rock-salt ZrN (Fm-3m), Cu on Zr's site next to a vacancy of Zr, in the lowest form on its migration path; RPBE (remark: not checked against measurements); relaxation volume -0.6 Å³
β-Ga2O3 (C2/m), defect pair of a substitutional C impurity at the O site and a Ga self-interstitial (C_O–Ga_i), minimum-energy configuration at every charge state; hybrid DFT (HSE06) (remark: not checked against measurements); relaxation volume (charge +3, Fermi level at the valence band top) 21.2 Å³; relaxation volume (charge +3, Fermi level at the conduction band bottom) 43.4 Å³; slope of the formation energy with tensile biaxial strain in the (001) plane (charge +3, Fermi level at the valence band top) -450 meV/%; slope of the formation energy with tensile strain under uniaxial stress along [100] (charge +3, Fermi level at the valence band top) -145 meV/%
4H-SiC (P63mc), N on C's site next to interstitial N, in its lowest form at each charge; DD-r²SCAN (remark: not checked against measurements); relaxation volume (charge 0) 9.0 Å³; slope of the formation energy with tensile biaxial strain in the (001) plane (charge 0) -281 meV/%; slope of the formation energy with tensile strain under uniaxial stress along [100] (charge 0, minimum over orientations) -181 meV/%; slope of the formation energy with tensile strain under uniaxial stress along [100] (charge 0, maximum over orientations) 26 meV/%
MgO, defect pair of a substitutional Ga impurity at the Mg site and a substitutional N impurity at the O site (Ga_Mg–N_O), minimum-energy configuration at every charge state; DD-r²SCAN (remark: the pair may not be bound; not checked against measurements); relaxation volume (charge +2, Fermi level at the valence band top) 5.5 Å³; relaxation volume (charge +2, Fermi level at the conduction band bottom) 26.2 Å³
monoclinic HfO2, defect pair of a substitutional Nb impurity at the Hf site and a substitutional Sn impurity at the Hf site (Nb_Hf–Sn_Hf), minimum-energy configuration at every charge state; DD-r²SCAN (remark: not checked against measurements); relaxation volume (charge +1, Fermi level at the valence band top) -3.6 Å³; relaxation volume (charge +1, Fermi level at the conduction band bottom) -2.3 Å³; slope of the formation energy with tensile biaxial strain in the (001) plane (charge +1, Fermi level at the valence band top) 151 meV/%; slope of the formation energy with tensile strain under uniaxial stress along [100] (charge +1, Fermi level at the valence band top) 67 meV/%
theta-Al2O3, defect pair of a substitutional Hf impurity at the Al site and H at an interstitial site (Hf_Al–H_i), minimum-energy configuration at every charge state; hybrid DFT (HSE06) (remark: not checked against measurements); relaxation volume (charge -1, Fermi level at the valence band top) 15.6 Å³; relaxation volume (charge -1, Fermi level at the conduction band bottom) 8.3 Å³
orthorhombic Si2N2O (Cmc2_1), defect pair of a substitutional Al impurity at the Si site and a substitutional Al impurity at the Si site (Al_Si–Al_Si), minimum-energy configuration at every charge state; hybrid DFT (HSE06) (remark: not checked against measurements); relaxation volume (charge +1, Fermi level at the valence band top) 11.2 Å³; relaxation volume (charge +1, Fermi level at the conduction band bottom) 20.5 Å³
rutile GeO2, defect pair of a substitutional Al impurity at the Ge site and a substitutional Al impurity at the Ge site (Al_Ge–Al_Ge), minimum-energy configuration at every charge state; DD-r²SCAN (remark: not checked against measurements); relaxation volume (charge 0) 1.5 Å³